Computed values

1. In2AgNi2Co3 in R3m, No. 160, on the lattice of Pd3Ni2AgIn2: BEEF-vdW net spin moment 0.7 μB/atom
2. HgCa3O in Pm-3m, No. 221: PET-OMat-S (machine-learned potential) longitudinal wave velocity of the polycrystalline aggregate 4.171 km s⁻¹, polycrystalline transverse sound velocity 2.329 km s⁻¹, elastic Debye temperature θ_D 271.5 K